Computed values

At the MACE-MPA-0 (machine-learned potential) level, orthorhombic Co2Ni2GaHg3 (Fmmm) (remark: doubtful: the cell and its end members may not have kept one structure) shows an alloy formation enthalpy from the P4/mmm parent compounds CoNiGa2 and CoNiHg2 of 56.07 meV/atom.
At the r2SCAN+rVV10 level, Co2Ni2Ga3Hg (Fmmm) (remark: doubtful: it includes the strain energy of another functional's geometry) shows an alloy formation enthalpy from the P4/mmm parent compounds CoNiGa2 and CoNiHg2 of 89.66 meV/atom.